Formula & System & Theory & Remark & Lower bound on the transition state's imaginary frequency [cm-1] \\
\hline
SiO2(101) surface in the α-cristobalite phase with a silanol number of 4.9 OH/nm² (single silanols) & etch step (*O)3GeF + HF(g) + H2O(g) → (*O)2GeF2 + *OH + H2O(g) (HF breaking the Ge-O back bond, with H2O as the proton's relay; Ge in place of the reacting Si atom), A_cell = 1.63 nm² & r2SCAN+rVV10 & the saddle covers only a later part of the step; so low a frequency is only rough & 81 \\